First-principles data

At the DFT (PBEsol) level, Hf₃C₂N [Immm] shows an incompressibility of 262 GPa. According to DFT (r2SCAN), the (001) surface plane of AlGa₃Ca₃ [Imm2] has a γ_surf of 0.51 J/m². According to DFT (r2SCAN), ZnSr₂SbP [Cmc2₁] has a net magnetization of 0.00 μB per atom. At the Meep, on r²SCAN+rVV10 level, Sn₄As₃ [R3̄m] shows an extinction ratio of the wire grid at 248 nm of 15.3 dB and a wire-grid transmission for the passed polarisation at 248 nm of 42 %.